DFT results

| Compound | Symmetry | System | Functional | Remark | Result |
|---|---|---|---|---|---|
| PSCl | P3m1, trigonal | - | HSE06+D3(BJ) | without LO-TO splitting | maximum zone-center phonon frequency (no LO-TO splitting) 467 1/cm |
| Co3Si | P63/mmc | -1.2% uniaxial strain along [0001] | PBEsol | - | electronic DOS in a window of about ±0.2 eV centered on the Fermi energy 1.116 states/eV per atom; strain-induced change in total energy 2.116 meV/atom; stress along the uniaxial loading direction (positive for tension) -5.554 GPa |